DFT results

Crystal, Theory, Separation work [J/m2], Minimum atom–atom distance between film and substrate [angstrom], Work function difference (MoB minus TiC) [eV]
I4_1/amd molybdenum monoboride (001) grown on Fm-3m titanium carbide (100), r2SCAN+rVV10, 4.65, 2.10, 0.196